DFT results

PET-OMAD-S (machine-learned potential) gives InScN2 in Pna21 (+2.4% uniaxial strain along [100]) a strain energy per atom of 3.119 meV/atom and an axial stress under uniaxial loading (tensile positive) of 2.794 GPa.

Buckingham (force field) predicts that TiO2 in P3221 (+1.6% biaxial strain in the (0001) plane, other dimensions held) has a strain energy per atom of 5.097 meV/atom and a mean in-plane stress σ_∥ (positive = tensile) of 2.327 GPa.

rigid-ion Morse (force field) predicts that BaSrTi2O6 in P4mm (+1.6% uniaxial strain along [110]) (remark: doubtful) has a strain energy per atom of 2.336 meV/atom and an axial stress under uniaxial loading (tensile positive) of 3.716 GPa.

PET-MAD-S 1.6 (machine-learned potential) predicts that Sn3SiGe4 in P-43m (+1.6% biaxial strain in the (001) plane, other dimensions held) has a strain energy per atom of 5.086 meV/atom and a mean in-plane stress σ_∥ (positive = tensile) of 1.841 GPa.

SevenNet-0 (machine-learned potential) predicts that TiNbO4 in Cmmm (+3% biaxial strain in the (001) plane) has a strain energy per atom of 20.23 meV/atom and a mean in-plane stress σ_∥ (positive = tensile) of 9.243 GPa.

DFT (PBEsol) predicts that Cu2CdSnTe2S2 in Fmm2 (+3% biaxial strain in the (001) plane) has a strain energy per atom of 8.439 meV/atom and a mean in-plane stress σ_∥ (positive = tensile) of 1.761 GPa.

SevenNet-0 (machine-learned potential) gives ZnTe in F-43m (+2.4% biaxial strain in the (001) plane) a strain energy per atom of 4.638 meV/atom and a mean in-plane stress σ_∥ (positive = tensile) of 1.035 GPa.

r2SCAN meta-GGA predicts that WC in P63mc (+1% biaxial strain in the (0001) plane) has a strain energy per atom of 1.190 meV/atom and a mean in-plane stress σ_∥ (positive = tensile) of 1.750 GPa.

PET-OMat-S (machine-learned potential) predicts that Fe2InO4 in R-3m (+1.5% biaxial strain in the (0001) plane) has a strain energy per atom of 4.344 meV/atom and a mean in-plane stress σ_∥ (positive = tensile) of 3.682 GPa.

PET-MAD-S 1.6 (machine-learned potential) gives BaCaTi2O6 in Amm2 (-1% biaxial strain in the (001) plane) a strain energy per atom of 2.726 meV/atom and a mean in-plane stress σ_∥ (positive = tensile) of -3.637 GPa.

MEAM (force field) predicts that Co3Fe in C2/m (+2.4% biaxial strain in the (001) plane, other dimensions held) has a strain energy per atom of 17.99 meV/atom and a mean in-plane stress σ_∥ (positive = tensile) of 9.773 GPa.

DFT-LDA gives In4Te2SeS in Fmm2 (+2% biaxial strain in the (010) plane) a strain energy per atom of 4.636 meV/atom and a mean in-plane stress σ_∥ (positive = tensile) of 1.302 GPa.

DFT (PBEsol) predicts that HfWO4 in Pc (+6.75% shear strain between [001] and [010]) has a strain energy per atom of 19.64 meV/atom and a shearing stress of 8.468 GPa.

PET-OMat-S (machine-learned potential) predicts that B2 AgF (+2% biaxial strain in the (001) plane, other dimensions held) has a strain energy per atom of 5.383 meV/atom and a mean in-plane stress σ_∥ (positive = tensile) of 2.984 GPa.

MACE-MPA-0 (machine-learned potential) gives TaNbCo4 in R-3m (+4.5% biaxial strain in the (0001) plane, other dimensions held) a strain energy per atom of 74.64 meV/atom and a mean in-plane stress σ_∥ (positive = tensile) of 18.75 GPa.

r2SCAN meta-GGA predicts that Sn5GeSi10 in P2 (-1% biaxial strain in the (100) plane) has a strain energy per atom of 2.110 meV/atom and a mean in-plane stress σ_∥ (positive = tensile) of -1.356 GPa.